| crystal | space group | case | method | Fermi contact hyperfine coupling a_iso of ¹⁷O [MHz] | anisotropic ¹⁷O hyperfine coupling constant b (A∥ = a + 2b) [MHz] | ¹⁷O quadrupole coupling constant [MHz] | Voronoi spin population of the atom [electrons] |
|---|---|---|---|---|---|---|---|
| monoclinic HfO₂ | P2₁/c, monoclinic | H–W defect pair (Hᵢ–W_Hf), charge +1, spin 1, about C1 symmetry, nucleus: O with 1 W at 2.12 Å and 3 Hf at 2.15 to 2.27 Å, 2.12 Å from the atom with the most spin | PBEsol on HSE06 geometries | 0.04 | -2.90 | -1.85 | 0.067 |